DFT results

OsSbTe(010) surface (P2<sub>1</sub>/c, monoclinic) (t<sub>film</sub> = 9.8 Å) was studied in r2SCAN meta-GGA, where its E<sub>vac</sub> − E<sub>F</sub> equals 4.60 eV.
Within GGA-PBEsol, Ti<sub>5</sub>Ru<sub>7</sub> (P-3m1, trigonal) is found to have an average volume per atom of 15.0 A^3/atom.
Within GGA-PBEsol, Fe2Si8As3P5 (P1) is found to have an optical transition energy (median) of 3.489 eV.
A Si substitutional on Al (12-fold site) in Ti<sub>2</sub>Co<sub>3</sub>Al<sub>3</sub> (P4mm, tetragonal) (1 in every 12 substituted) was studied in r2SCAN meta-GGA, where its mean density of states in a window of roughly ±0.4 eV centred on E<sub>F</sub> equals 0.574 states/eV per atom.
Within GGA-PBEsol, Li2BaCaP2 (P-3m1) is found to have a ΔE<sub>f</sub> of -1.01 eV per atom.
Within HSE06 hybrid DFT, Ga7HgP4As4 (P1) (middle pair) (remark: doubtful: it includes the strain energy of another functional's geometry) is found to have a pair interaction energy E<sub>int</sub> (negative values indicate attraction) of -0.471 eV.
Within PBEsol+DMFT, a Mn substitutional on Cu in 3R β-CuCNS (1 in every 8 substituted) is found to have a largest screened d-shell local moment in the paramagnetic phase of 3.748 Bohr magnetons and a maximum short-time (τ = 0) d-shell moment of 3.806 Bohr magnetons.
Within r2SCAN meta-GGA, Hf<sub>2</sub>AlB<sub>6</sub>(10-10) surface (P6/mmm, hexagonal) (t<sub>film</sub> = 9.2 Å) is found to have a surface energy of 3.36 J/m².